β-Si₃N₄, aluminum substitutional on silicon (Al_Si) / r2SCAN with HSE06 band edges (remark: this method missed its lab check) / most positive thermodynamically stable charge state: 0.00 e / minimum stable charge q_min: -1 e
corundum (Al₂O₃), silicon substitutional on aluminum (Si_Al) / DD-RSH-CAM (remark: this method missed its lab check) / most positive thermodynamically stable charge state: 1 e / minimum stable charge q_min: -1 e
single Re-for-Mo substitution in a freestanding 2H-MoS₂ monolayer strained in plane to εxx = εyy = +4% / dielectric-dependent range-separated hybrid r2SCAN / maximum stable defect charge q_max: 1 e / most negative thermodynamically stable charge: 0.00 e
YAG (Y₃Al₅O₁₂) (space group Ia3̄d, no. 230), boron substitutional on aluminum (B_Al), 24d site, 4-fold O coordination, mean distance 1.77 Å / HSE06 (remark: the carriers may be the host's own; a charge may not be stable) / most positive thermodynamically stable charge state: 2 e
hexagonal La2O3 (space group P-3m1), Ce on La's site / DD-RSH-CAM (remark: a further charge may be stable; not checked against measurements) / most positive thermodynamically stable charge state: 1 e / minimum stable charge q_min: -1 e
Ge, substitutional vanadium / DD-RSH-CAM (remark: a further charge may be stable; this method missed its lab check) / most positive thermodynamically stable charge state: 0.00 e / minimum stable charge q_min: -1 e
trigonal LiNbO₃, zirconium substitutional on niobium (Zr_Nb) / r2SCAN with HSE06 band edges (remark: a further charge may be stable; this method missed its lab check) / most positive thermodynamically stable charge state: 3 e / minimum stable charge q_min: -1 e
Al₇BN₈ (space group Cm, no. 8), hafnium substitutional on aluminum (Hf_Al), chemically ordered alloy, 4b site, 4 N neighbors, mean bond length 1.90 Å / r2SCAN with HSE06 band edges (remark: a lower state may be missing; this method missed its lab check) / most positive thermodynamically stable charge state: 1 e / minimum stable charge q_min: -1 e
tetragonal PbTiO₃, molybdenum substitutional on titanium (Mo_Ti) / HSE06 (remark: a further charge may be stable) / most positive thermodynamically stable charge state: 2 e / minimum stable charge q_min: 0.00 e
zinc-blende InSb (space group F-43m), Fe on In's site / DD-RSH-CAM (remark: a further charge may be stable; this method missed its lab check) / most positive thermodynamically stable charge state: 0.00 e / minimum stable charge q_min: -1 e
c-BAs, oxygen substitutional on arsenic (O_As) / r2SCAN with HSE06 band edges (remark: this method missed its lab check) / most positive thermodynamically stable charge state: 1 e / minimum stable charge q_min: -1 e
AlSb, tin substitutional on aluminum (Sn_Al) / r2SCAN+rVV10 with HSE06 band edges (remark: a further charge may be stable; this method missed its lab check) / most positive thermodynamically stable charge state: 1 e / minimum stable charge q_min: 0.00 e